Computed values

compound & case & functional & remark & result \\
\hline
gas-phase ion-pair formation e⁻ + Y(OEt)3 → Y(OEt)2⁺ + OEt⁻ + e⁻ & - & PBE0-D3(BJ)//ωB97X-D3(BJ) & not checked against measurements & thermochemical onset at 0 K 8.38 eV \\
slab of Ge(110) whose top-layer atoms are each capped with one H & etch step (*Ge)(*GeH)2Ge(OH) + H2O(g) + NH3(g) → (*GeH)2Ge(OH)2 + *GeH + NH3(g) (H2O breaking the Ge-Ge back bond, with NH3 as the proton's relay), periodic slab with a lateral area of 1.36 nm² & r2SCAN+rVV10 & this method missed its lab check on barriers; a higher saddle may lie on the way; the saddle covers only a later part of the step & E$_a$ (from the adsorbed state) 1.82 eV; TS energy relative to isolated reactants 0.92 eV \\
the second transition state in the aqueous cleavage of the Ge-Ge bond of Ge(GeH3)3-GeH3 (a cluster model of germanium) by OH⁻ with N(CH3)4⁺ & 3 further explicit waters, etchant at 1 mol/L, its parts already together, direct path with no adduct; at this point: H transfer & ωB97M-V/SMD//B3LYP-D4 & - & partial charge on the central Ge from IAO population analysis 0.45 e; charge of the departing Ge atom in the intrinsic atomic orbital basis -0.05 e \\
(001)-oriented ferroelectric PbTiO$_3$ film (P4mm) sandwiched between short-circuited nickel-terminated NiAl(001) electrodes & 16 cation planes thick, ending in TiO2 below and PbO above, CsCl-type NiAl strained to fit the film, abrupt single-domain model, polarized toward the top interface, at the interface that the polarization points toward & r2SCAN+rVV10 & not checked against measurements & interlayer spacing between the last cation layer of the film and the first electrode layer 2.40 Å; buckling Δz of the first electrode plane 0.21 Å; Bader charge per unit area of the electrode half nearer the interface -0.81 e/nm²; mean Bader charge on the outermost oxygen atoms of the film -1.18 e; largest outward offset of the film's O from its terminal cation layer -0.37 Å \\
gas-phase ligand-exchange reaction WO$_2$(C$_2$H$_5$)Cl + Zn(C$_2$H$_5$)$_2$ → WO$_2$(C$_2$H$_5$)$_2$ + Zn(C$_2$H$_5$)Cl & - & PW6B95-D3(BJ)//ωB97X-D3(BJ) & not checked against measurements & enthalpy of reaction at 298 K -27.8 kJ mol⁻¹ \\
N_O + H near the interface of amorphous Al$_2$O$_3$ on amorphous InGaZn$_4$O$_7$ & 2.2 angstroms inside the InGaZn$_4$O$_7$ (amorphous) from interface 1 & HSE06 & one site in one model; the passivant doesn't stay bonded at the defect; its depth differs with its charge; not checked against measurements & binding energy of H relative to a free H atom (positive if bound), charge state +1 before and after binding 4.76 eV \\
a parallel bilayer of GaS midway between AbbA BccB and AbbA CaaC stacking & at +4% biaxial strain, sites lettered from the bottom, anions in capitals & rev-vdW-DF2 & not checked against measurements & sliding energy measured from the AbbA BccB registry 17.01 meV per unit cell; vertical distance between the nearest atomic planes of adjacent layers 3.196 Å \\
water-induced Hf–O bond scission in aqueous Hf(OH)$_3$-OHf(OH)$_3$ (a molecular model of HfO$_2$) & hydrolysis, 1 extra explicit water, pure water & ωB97M-V/C-PCM//B3LYP-D4 & this method missed its lab check; includes the metal's uptake of water; the metal may hold too few waters; forms with a further bridge, which can be much lower, were left out & complexation free energy at 25 °C (reactant complex minus separated reactants) -67.4 kJ mol⁻¹; Gibbs free energy of activation for Hf–O bond cleavage at 25 °C relative to the separated reactants -5.2 kJ mol⁻¹; ΔG of the product complex vs. separated reactants (25 °C) -0.3 kJ mol⁻¹ \\
clean m-ZrO$_2$($\bar{1}$11) & Zr atom (bonded to 4 N, and to 2 O of the surface) of intact adsorbed Zr(NMe2)4, 0.75 nm⁻² coverage & HSE06 ΔSCF on r2SCAN+rVV10 geometries & its lab check passed, but had no case like this; at best metastable, as a reacted form is lower; less sure for a transition metal in a compound & ΔE$_B$(Zr 3d5/2) relative to the substrate line -1.14 eV \\
amorphous indium gallium oxide with an atomic In:Ga ratio of 1:2 & O atom (bonded to 1 In and 2 Ga at 1.85 to 2.22 Å), defect-free quenched configuration #4 & HSE06 on r2SCAN geometries & such values missed their lab check; a learned potential made the glass & ¹⁷O quadrupole coupling constant (C_Q) 5.71 MHz \\
CO adsorbed on Mo(110) precovered with 6.2 Br per nm² & 1.12 nm² cell & rev-vdW-DF2 & - & sum of net atomic Bader charges over the adsorbate -0.54 e; work-function difference between the surface with and without the adsorbate 0.23 eV; largest harmonic frequency of the adsorbed species 1824 cm-1 \\
CH$_3$/Ru(0001) precovered with dmpd at a density of 1.3 nm⁻² & 1.59 nm² cell, dmpd: 2,4-dimethylpentadienyl & r2SCAN+rVV10//rev-vdW-DF2 & the same calculation in rev-vdW-DF2 missed its lab check on clean surfaces & ΔE$_{ads}$ (negative for stable adsorption) -2.27 eV \\